{"compound": "Ru3Pt2NiAl2", "space_group": "P4/mmm", "method": "PET-OMat-S (machine-learned potential)", "mean atomic volume [Å³ per atom]": 13.8}
{"compound": "hexagonal Y₃MnAl₃SiGe", "space_group": "P6̄, hexagonal", "method": "LDA", "E_form [eV atom⁻¹]": -0.67}
{"compound": "trigonal Ir₂Cu₃Al₃", "space_group": "P3m1, trigonal", "system": "neutral iridium vacancy defect (next to 6 Al and 5 Cu), 32 atoms/cell", "method": "optB88-vdW", "near-Fermi-level density of states (DOS, window half-width ≈ 0.4 eV) [states/eV per atom]": 0.365}
{"compound": "ZrNH", "space_group": "F-43m", "system": "(110) surface, 5.3 Å film", "method": "HISS", "CBM depth below vacuum [eV]": 2.96}